Simulation summary

HSE06 on r2SCAN+rVV10 geometries run on freestanding HfO2 membrane with (010) faces and 6 cation layers, derived from the polar oIII polymorph (Pca2_1), c as the polar axis, uptake of 1 HCl per surface in a 26 Å² cell (remark: not checked against measurements; the bare film is only metastable; sensitive to the arrangement of H) finished: change in ionisation energy from the bare film (from the bulk band edge, mean of both faces) = 0.72 eV
r2SCAN+rVV10 run on a free-standing (001) film of 6 cation layers cut from antipolar orthorhombic (Pbca) Hf0.5Zr0.5O2, indexed on a 10.0 × 5.2 × 5.1 Å cell, Hf and Zr in alternate planes, with 2 × (O replaced by NH) on each face per 53 Å² cell (remark: not checked against measurements; the bare film is only metastable; sensitive to the arrangement of H) finished: change in ionisation energy from the bare film (from the bulk band edge, mean of both faces) = -0.20 eV
r2SCAN+rVV10 run on a free-standing (011) film of 8 cation layers cut from polar orthorhombic (Pca21) ZrO2, polar axis c, with 1 × (3 O replaced by 2 N) on each face per 38 Å² cell (remark: not checked against measurements; the bare film is only metastable) finished: change in ionisation energy from the bare film (from the bulk band edge, mean of both faces) = 0.46 eV